Compound; Symmetry; Functional; Result
Fr₂TiF₅; Pmmm, No. 47; r2SCAN+U; "electron effective mass for density of states calculations 17 m_e; conduction-band effective DOS at 300 K 1.8e+21 cm^-3; spacing of the two lowest conduction bands in the spin channel of the CBM 0.16 eV; valence band DOS mass 31 m_e; effective density of states in the valence band at 300 K 4.3e+21 cm^-3"
FrKNaBi; P-3m1, No. 164; r2SCAN+rVV10; "electron effective mass for density of states calculations 0.095 m_e; conduction-band effective DOS at 300 K 7.3e+17 cm^-3; energy of the next conduction band above the lowest one 1.77 eV; hole effective mass mp* 2.5 m_e; valence band DOS mass 4.1 m_e; effective density of states in the valence band at 300 K 2.1e+20 cm^-3"
Cs₂ZnMnF₆; Fm-3m, No. 225; r2SCAN+U; "electron effective mass for density of states calculations 0.47 m_e; conduction-band effective DOS at 300 K 8e+18 cm^-3; spacing of the two lowest conduction bands in the spin channel of the CBM 1.34 eV; hole effective mass mp* 1.6 m_e; valence band DOS mass 3.1 m_e; effective density of states in the valence band at 300 K 1.3e+20 cm^-3"
K₂MgCl₃F; Immm, No. 71; r²SCAN; "electron effective mass for density of states calculations 0.43 m_e; conduction-band effective DOS at 300 K 7.2e+18 cm^-3; energy of the next conduction band above the lowest one 1.16 eV; hole effective mass mp* 2.2 m_e; valence band DOS mass 3.0 m_e; effective density of states in the valence band at 300 K 1.3e+20 cm^-3"
NaTlAgCl₃; P2₁/m, No. 11; r2SCAN+rVV10; "electron effective mass for density of states calculations 0.90 m_e; conduction-band effective DOS at 300 K 2.1e+19 cm^-3; energy of the next conduction band above the lowest one 1.40 eV; hole effective mass mp* 2.0 m_e; valence band DOS mass 3.4 m_e; effective density of states in the valence band at 300 K 1.6e+20 cm^-3"
EuInI₃; Cmcm, No. 63; r2SCAN+rVV10; "electron effective mass for density of states calculations 0.33 m_e; conduction-band effective DOS at 300 K 4.9e+18 cm^-3; spacing of the two lowest conduction bands in the spin channel of the CBM 0.26 eV; opposite-spin CB edge relative to the overall CB minimum 0.25 eV; hole effective mass mp* 33 m_e; valence band DOS mass 22 m_e"
SrGa₂SiO₆; C2/c, No. 15; r²SCAN; "electron effective mass for density of states calculations 0.44 m_e; conduction-band effective DOS at 300 K 7.2e+18 cm^-3; energy of the next conduction band above the lowest one 1.85 eV; hole effective mass mp* 2.7 m_e; valence band DOS mass 2.7 m_e; effective density of states in the valence band at 300 K 1.1e+20 cm^-3"
CuZnP₂O₇; C2, No. 5; r²SCAN; "electron effective mass for density of states calculations 9.7 m_e; conduction-band effective DOS at 300 K 7.5e+20 cm^-3; spacing of the two lowest conduction bands in the spin channel of the CBM 3.35 eV; hole effective mass mp* 9.9 m_e; valence band DOS mass 12 m_e; effective density of states in the valence band at 300 K 1e+21 cm^-3"
ordered Cs₂Ga₂.₅Al₀.₅; C2, No. 5; r²SCAN; "electron effective mass for density of states calculations 0.65 m_e; conduction-band effective DOS at 300 K 1.3e+19 cm^-3; energy of the next conduction band above the lowest one 0.52 eV; hole effective mass mp* 2.4 m_e; valence band DOS mass 4.8 m_e; effective density of states in the valence band at 300 K 2.7e+20 cm^-3"
NaBaP3O6N3H3; C2/m; r²SCAN; "electron effective mass for density of states calculations 0.51 m_e; conduction-band effective DOS at 300 K 9.1e+18 cm^-3; energy of the next conduction band above the lowest one 0.90 eV; hole effective mass mp* 3.2 m_e; valence band DOS mass 4.8 m_e; effective density of states in the valence band at 300 K 2.7e+20 cm^-3"
KMgFe(PO₄)₂; P2₁/c, No. 14; r2SCAN+U; "electron effective mass for density of states calculations 33 m_e; conduction-band effective DOS at 300 K 4.7e+21 cm^-3; spacing of the two lowest conduction bands in the spin channel of the CBM 0.00 eV; hole effective mass mp* 15 m_e; valence band DOS mass 14 m_e; effective density of states in the valence band at 300 K 1.4e+21 cm^-3"
C5H5CuN3O6; C2/c; r2SCAN+rVV10; "electron effective mass for density of states calculations 28 m_e; conduction-band effective DOS at 300 K 3.6e+21 cm^-3; spacing of the two lowest conduction bands in the spin channel of the CBM 0.00 eV; valence band DOS mass 19 m_e; effective density of states in the valence band at 300 K 2.1e+21 cm^-3; splitting between the top valence band and the next same-spin band 0.00 eV"